Q: What does r2SCAN+rVV10 give for FeOs2RuAl8 [#6]?
A: The electronic density of states near the Fermi level (within about 0.4 eV) is 0.284 states/eV per atom, the spin polarization around the Fermi energy is 16.33 % and the highest spin magnetic moment among all atomic sites is 1.632 μ_B.

Task: estimate the r2SCAN+rVV10 result for a neutral H interstitial in VCo8 [I4/mmm] (27-atom cell) (remark: doubtful).
Answer: electronic density of states near the Fermi level (within about 0.4 eV) 0.823 states/eV per atom, spin polarization around the Fermi energy -59.46 %, M_tot per cell 35.17 μ_B and highest spin magnetic moment among all atomic sites 1.773 μ_B

Q: What does M06-SX give for Vac_Hf[0] (site 3 of 3) in Hf3TaNb3C7 [#8] (42-atom cell)?
A: The electronic density of states near the Fermi level (within about 0.4 eV) is 0.165 states/eV per atom.

Task: estimate the r2SCAN result for a neutral Ag-on-Pd antisite (next to 4 Ag and 8 Pd) in Pd6NiAg [P4/mmm] (32-atom cell).
Answer: electronic density of states near the Fermi level (within about 0.4 eV) 1.008 states/eV per atom, spin polarization around the Fermi energy -40.26 %, M_tot per cell 9.957 μ_B and highest spin magnetic moment among all atomic sites 1.043 μ_B

Task: estimate the PBEsol result for Vac_Pt[0] in BaPtIn5 [#123] (28-atom cell).
Answer: electronic density of states near the Fermi level (within about 0.4 eV) 0.403 states/eV per atom

Task: estimate the optB88-vdW result for Ca2IrPd3Ga4 [#115].
Answer: electronic density of states near the Fermi level (within about 0.4 eV) 0.429 states/eV per atom

Task: estimate the HSE06 result for Zn substituting for Al (next to 3 Ir, 2 Ni and 3 Rh) in IrRhNiAl3 [P3m1] (1 in 18).
Answer: electronic density of states near the Fermi level (within about 0.4 eV) 0.380 states/eV per atom

Task: estimate the LDA result for Fe2PtB2 [P4/mbm].
Answer: electronic density of states near the Fermi level (within about 0.4 eV) 0.846 states/eV per atom, spin polarization around the Fermi energy -29.27 % and highest spin magnetic moment among all atomic sites 1.871 μ_B

Task: estimate the r2SCAN+SOC result for a neutral Ir vacancy (14-fold site) in Mg2Ir5AlB2 [P4/mbm] (40-atom cell).
Answer: electronic density of states near the Fermi level (within about 0.4 eV) 0.266 states/eV per atom

Q: What does r2SCAN give for Y2PdPtGa4Al8 [I4/mmm]?
A: The electronic density of states near the Fermi level (within about 0.4 eV) is 0.214 states/eV per atom and the energy relative to the composition-weighted average of YPdGa2Al4 and YPtGa2Al4 in their P4/mmm forms is 1.265 meV per atom.

Task: estimate the PBEsol result for O_i[0] in Sc8C3Se3O [#166] (30-atom cell).
Answer: electronic density of states near the Fermi level (within about 0.4 eV) 0.335 states/eV per atom

Task: estimate the LDA result for Li_Ni in Ni3Sn [#194] (1 in 18).
Answer: electronic density of states near the Fermi level (within about 0.4 eV) 0.748 states/eV per atom

Task: estimate the HSE06 result for Vac_Sc[0] (14-fold site) in MgSc4RuGa2 [#166] (32-atom cell).
Answer: electronic density of states near the Fermi level (within about 0.4 eV) 0.381 states/eV per atom

Q: What does r2SCAN+D3(BJ) give for N_i[0] in Ti3Nb2Al2C3 [#166] (40-atom cell)?
A: The electronic density of states near the Fermi level (within about 0.4 eV) is 0.370 states/eV per atom.

Q: What does PBEsol give for TiNiGe [#189]?
A: The electronic density of states near the Fermi level (within about 0.4 eV) is 0.705 states/eV per atom, the G_Hill is 86.77 GPa, the E_VRH is 223.5 GPa, the elastic stiffness constant C11 is 272.5 GPa, the elastic stiffness constant C12 is 118.4 GPa and the elastic stiffness constant C13 is 134.1 GPa.

Task: estimate the HSE06 result for La2CeSn3Bi6 [#12].
Answer: electronic density of states near the Fermi level (within about 0.4 eV) 0.584 states/eV per atom

Task: estimate the optB86b-vdW result for Ge_Al (next to 6 Al, 4 Cu and 4 Rh) in RhCu2Al3 [#123] (1 in 12).
Answer: electronic density of states near the Fermi level (within about 0.4 eV) 0.343 states/eV per atom

Q: What does PBEsol give for FeRh4Co [#47] (remark: doubtful)?
A: The electronic density of states near the Fermi level (within about 0.4 eV) is 1.336 states/eV per atom, the spin polarization around the Fermi energy is -1.65 % and the highest spin magnetic moment among all atomic sites is 2.476 μ_B.

Q: What does LDA give for ZrCuGeAs [#129]?
A: The electronic density of states near the Fermi level (within about 0.4 eV) is 0.230 states/eV per atom.

Q: What does vdW-DF3-opt2 give for Vac_N[0] (next to 6 Ti) in HfTi3C2N2 [#123] (32-atom cell)?
A: The electronic density of states near the Fermi level (within about 0.4 eV) is 0.290 states/eV per atom.

Task: estimate the r2SCAN result for Vac_Nb[0] in Li3BaNb4O12 [#204] (40-atom cell).
Answer: electronic density of states near the Fermi level (within about 0.4 eV) 0.730 states/eV per atom

Q: What does r2SCAN+rVV10 give for Pd14InSb [P4/mmm]?
A: The electronic density of states near the Fermi level (within about 0.4 eV) is 1.043 states/eV per atom.

Q: What does PBEsol give for Hf_Sc in Sc2IrAl [#225] (1 in 16)?
A: The electronic density of states near the Fermi level (within about 0.4 eV) is 0.444 states/eV per atom.

Task: estimate the LDA result for rock salt scandium monoselenide [#225].
Answer: electronic density of states near the Fermi level (within about 0.4 eV) 0.619 states/eV per atom